Simulation summary

We ran DFT (r2SCAN) on Cd3PbS2Se2 [I4/mmm, tetragonal] (remark: doubtful: the cell and its end members may not have kept one structure) and found that its Pb2SSe–Cd2SSe mixing energy (P4/mmm endmembers as reference) is 22.07 meV per atom.

When hexagonal Na3Sb [P63/mmc] is calculated with revPBE (remark: doubtful: it includes the strain energy of another functional's geometry), the E_form is -0.4 eV per atom. When it is measured, the formation enthalpy is -219.5 kJ/mol (298 K).

We ran DFT-PBEsol on Ba2TiZrO6 [P4/mmm, tetragonal] and found that its E_form is -3.3 eV per atom.

We ran DFT-PBEsol on a sheet of HfTiS4 [P2/m] (2 layers) and found that its electron affinity (EA) is 5.8 eV.